Simulation summary

One impact of a neutral 50 eV Ar atom on Si(111), with one H on each top Si atom, after 5.2 exchanges per nm² of H for F (incident along the normal, aimed at a point 0.1 Å from the highest Si atom, on a line that passes 0.10 Å from H 1.5 Å above the top and 0.10 Å from Si at the top, slab at 0 K, depths below the host's highest atom, negative above it) was studied in r2SCAN molecular dynamics (remark: one trajectory, not a mean), where its distance from the projectile to the nearest atom at 23.8 fs equals 1.68 angstrom, its distance from the projectile to the nearest atom at 31.4 fs equals 1.76 angstrom, its distance from the projectile to the nearest atom at 107 fs equals 2.95 angstrom, its distance from the projectile to the nearest atom at 224 fs equals 2.55 angstrom, its distance from the projectile to the nearest atom at 290 fs equals 3.42 angstrom and its distance from the projectile to the nearest atom at 345.5 fs equals 3.83 angstrom.
Within r2SCAN molecular dynamics, one impact of a neutral 25 eV Ar atom on β-Si3N4(0001) with 6.0 NH2 and 6.0 NH per nm², after 6.0 exchanges per nm² of NH2 for Cl (incident along the normal, aimed at a point 0.1 Å from the highest Si atom, on a line that passes 1.00 Å from Cl 1.7 Å above the top and 0.10 Å from Si 0.1 Å below the top, slab at 0 K, depths below the host's highest atom, negative above it) (remark: one trajectory, not a mean) is found to have a distance from the projectile to the nearest atom at 1.2 fs of 3.66 angstrom, a distance from the projectile to the nearest atom at 7.1 fs of 3.04 angstrom, a distance from the projectile to the nearest atom at 13 fs of 2.45 angstrom, a distance from the projectile to the nearest atom at 19 fs of 1.95 angstrom, a distance from the projectile to the nearest atom at 24.2 fs of 1.79 angstrom and a distance from the projectile to the nearest atom at 27.1 fs of 1.86 angstrom.
One impact of a neutral 25 eV Ar atom on bare (0001) surface of α-Al$_{2}$O$_{3}$ (incident along the normal, on a line that passes 0.74 Å from O 0.1 Å below the top and 1.36 Å from Al at the top, slab at 0 K, depths below the host's highest atom, negative above it) was studied in r2SCAN molecular dynamics (remark: one trajectory, not a mean), where its distance from the projectile to the nearest atom at 72 fs equals 2.67 angstrom, its distance from the projectile to the nearest atom at 90.6 fs equals 3.03 angstrom, its distance from the projectile to the nearest atom at 109.1 fs equals 2.91 angstrom, its distance from the projectile to the nearest atom at 126.5 fs equals 3.11 angstrom and its distance from the projectile to the nearest atom at 142.9 fs equals 3.41 angstrom.
One impact of a neutral 25 eV Xe atom on amorphous SiO2 with 4.1 Si-CH3 per nm² (incident along the normal, aimed at a point 0.1 Å from the highest Si atom, on a line that passes 1.28 Å from H 1.7 Å above the top and 1.40 Å from C 0.8 Å above the top, slab at 0 K, depths below the host's highest atom, negative above it) was studied in r2SCAN molecular dynamics (remark: one trajectory, not a mean; a learned potential made the glass), where its distance from the projectile to the nearest atom at 1.3 fs equals 3.35 angstrom, its distance from the projectile to the nearest atom at 11.8 fs equals 2.79 angstrom, its distance from the projectile to the nearest atom at 22.3 fs equals 2.35 angstrom, its distance from the projectile to the nearest atom at 32.8 fs equals 2.33 angstrom, its distance from the projectile to the nearest atom at 44.8 fs equals 2.38 angstrom and its distance from the projectile to the nearest atom at 56.8 fs equals 2.16 angstrom.
One impact of a neutral 25 eV Ne atom on clean Cu(111) surface (incident along the normal, on a line that passes 0.71 Å from Cu at the top and 1.90 Å from Cu at the top, slab at 0 K, depths below the host's highest atom, negative above it) was studied in r2SCAN molecular dynamics (remark: the pseudopotentials make the closest collision's repulsion too low; one trajectory, not a mean), where its distance from the projectile to the nearest atom at 28.4 fs equals 1.58 angstrom, its distance from the projectile to the nearest atom at 36.7 fs equals 1.79 angstrom, its distance from the projectile to the nearest atom at 44.2 fs equals 2.23 angstrom, its distance from the projectile to the nearest atom at 51.3 fs equals 2.55 angstrom, its distance from the projectile to the nearest atom at 65 fs equals 3.25 angstrom and its distance from the projectile to the nearest atom at 71.9 fs equals 3.73 angstrom.
One impact of a neutral 15 eV Ar atom on clean W(110) dosed with 14.2 F atoms per nm² (incident along the normal, on a line that passes 1.68 Å from F 1.6 Å above the top and 1.37 Å from F 1.3 Å above the top, slab at 0 K, depths below the host's highest atom, negative above it) was studied in r2SCAN molecular dynamics (remark: one trajectory, not a mean), where its distance from the projectile to the nearest atom at 71.4 fs equals 2.19 angstrom, its distance from the projectile to the nearest atom at 87 fs equals 2.37 angstrom, its distance from the projectile to the nearest atom at 101.1 fs equals 2.73 angstrom, its distance from the projectile to the nearest atom at 114.6 fs equals 3.03 angstrom and its distance from the projectile to the nearest atom at 127.9 fs equals 3.40 angstrom.
One impact of a neutral 25 eV Kr atom on Si$_{0.5}$Ge$_{0.5}$(100)-2×1 passivated with one chlorine atom per dimer atom (incident along the normal, on a line that passes 0.53 Å from Cl 2.0 Å above the top and 1.22 Å from Ge at the top, slab at 0 K, depths below the host's highest atom, negative above it) was studied in r2SCAN molecular dynamics (remark: one trajectory, not a mean), where its distance from the projectile to the nearest atom at 1.3 fs equals 3.79 angstrom, its distance from the projectile to the nearest atom at 9.8 fs equals 3.15 angstrom, its distance from the projectile to the nearest atom at 18.5 fs equals 2.52 angstrom, its distance from the projectile to the nearest atom at 27.5 fs equals 1.98 angstrom, its distance from the projectile to the nearest atom at 33.7 fs equals 1.83 angstrom and its distance from the projectile to the nearest atom at 41.1 fs equals 1.96 angstrom.